First-principles data

formula; symmetry; system; theory; result
CsCl-type RuSi; -; uniaxial strain ∥ [111]: -3.6%, transverse dimensions constant; HSE06; "density of electronic states g(E) within roughly 0.2 eV on either side of the Fermi level 0.118 states/eV per atom; strain energy E_s 23.28 meV per atom; tension-positive uniaxial stress -17.53 GPa"
BaSr₂In₄O₉; R32, #155; -; GGA-PBEsol; "one-third of the trace of the high-frequency dielectric tensor 4.617; n_∞ (orientational average) 2.149; birefringence (n_e − n_o) 0.041"